* monoclinic K₂SnMg₂Te₄ (C2/m): hybrid DFT (HSE06) (remark: without LO-TO splitting) highest Γ-point phonon frequency 296 1/cm
* orthorhombic NOF (P2₁2₁2₁), under 4.5 GPa: r2SCAN+D3(BJ) volume per atom 10.9 Å^3/atom
* hexagonal Ag₄Pt₂GaSi (P6̄m2): DFT (r2SCAN) volume per atom 17.3 Å^3/atom
* Mo2TaVC4 (R-3m): SG4 volume per atom 10.0 Å^3/atom
* RuNi2Ge4 (R-3m): DFT (r2SCAN) frequency of the lowest Γ-point optical mode (negative values denote imaginary frequencies) 98.29 1/cm
* orthorhombic HfAlSi (Fdd2): SOGGA volume per atom 16.8 Å^3/atom
* tetragonal Pt₃RhCu₂Al₆ (I4mm), (001) biaxial strain, ε∥ = +2%, ε⊥ = 0: PET-OMat-S (machine-learned potential) (remark: without LO-TO splitting) highest Γ-point phonon frequency 317 1/cm
* cubic TlPN₂ (Fd3̄m): DFT (PBEsol) Voigt–Reuss–Hill shear modulus 101.4 GPa, E_Hill 257.5 GPa, stiffness matrix element C11 265.6 GPa, stiffness matrix element C12 146.0 GPa, stiffness matrix element C44 144.5 GPa
* ScRh2CuB (P4/mmm): hybrid DFT (HSE06) average DOS within approximately ±0.4 eV of the Fermi level 0.223 states/eV per atom, highest Γ-point phonon frequency of the simulation cell 705.8 1/cm
* tetragonal KLiWO₄ (I4̄): DFT (PBEsol) E_form -2.26 eV per atom
* trigonal Ba₃SrTaNbO₉ (P3m1): DFT (r2SCAN) (remark: doubtful: two programs disagree under PBEsol) average electron effective mass 0.94 m_e
* BaLaZn2Si2 (P-3m1), -2% biaxial strain in the (0001) plane: DFT (r2SCAN) computed band gap 0.00 eV
* hexagonal RbAgS (P6̄m2): MACE-MPA-0 (machine-learned potential) volume per atom 28.1 Å^3/atom
* orthorhombic LaPdNi₄ (Cmmm): DFT (r2SCAN) magnetization M 0.28 μ_B/atom
* tetragonal LaAgZnGa₂ (I4̄m2): DFT (PBEsol) (remark: without LO-TO splitting) highest Γ-point phonon frequency 227 1/cm
* orthorhombic GeSi₃ (Pmma), uniaxial [100] strain of +2%: GLLB-SC computed minimum direct band gap 0.680 eV